Calculated properties

According to vdW-DF-cx, Mn₃Sn (Fm3̄m) (remark: not the ground state; doubtful: it includes the strain energy of another functional's geometry) has a formation enthalpy of 0.39 eV atom⁻¹.
At the PET-OMat-S (machine-learned potential) level, SrScAg₅ (I4̄m2) shows a formation enthalpy of -0.19 eV atom⁻¹.
According to SevenNet-l3i5 (machine-learned potential), Pt₃InC (Pm3̄m) has a formation enthalpy of 0.21 eV atom⁻¹.
At the OFR2 level, Sn₂AsI (R3̄m) shows a formation enthalpy of -0.24 eV atom⁻¹.
According to hybrid DFT (HSE06), AuGeSb (P2₁3) has a formation enthalpy of 0.02 eV atom⁻¹.
According to DFT (PBEsol), CsCl-type TiIr has a formation enthalpy of -0.75 eV atom⁻¹.
At the rSCAN level, K₂Li₄BiAs (Pmm2) shows a formation enthalpy of -0.64 eV atom⁻¹.
At the PET-OMat-S (machine-learned potential) level, Ti2Pt2PbSi (R3m) shows a formation enthalpy of -0.70 eV atom⁻¹.
At the DFT (LDA) level, GaAl₃N₃P (Amm2) (remark: doubtful: it includes the strain energy of another functional's geometry) shows a formation enthalpy of -1.13 eV atom⁻¹.
According to DFT (LDA), LiBaInSb₂ (I4̄m2) has a formation enthalpy of -0.70 eV atom⁻¹.
At the DFT (r2SCAN) level, Ge₂Pb₅C (Pmm2) shows a formation enthalpy of 0.41 eV atom⁻¹.
At the AM05 level, SrAs₂Se₃S (P1) (remark: doubtful: it includes the strain energy of another functional's geometry) shows a formation enthalpy of -0.61 eV atom⁻¹.
According to r2SCAN+rVV10, Ni3In2Ge (P6/mmm) has a formation enthalpy of -0.18 eV atom⁻¹.
According to r2SCAN-L, BaCd₂PtSi (I4mm) has a formation enthalpy of -0.51 eV atom⁻¹.
At the SevenNet-l3i5 (machine-learned potential) level, Hf₄O₂AsTe (P6̄m2) (remark: doubtful: it relaxed to a cell whose proportions differ from the given one's by over 8%) shows a formation enthalpy of -1.47 eV atom⁻¹.
According to DFT (PBEsol), ZnAt₂ (I4̄2d) has a formation enthalpy of -0.56 eV atom⁻¹.